Calculated properties

V(AsO4)F [P41] by r²SCAN+U+rVV10 => D_calc 3.97 g/cm³, energy relative to competing phases 63 meV per atom